- CsTiSe2 (C2/c), biaxial ε∥ = -2%, (100) plane: HSE maximum site-projected spin moment 0.902 μ_B, strain energy 3.725 meV per atom, direction-averaged in-plane stress σip (positive for tension) -0.753 GPa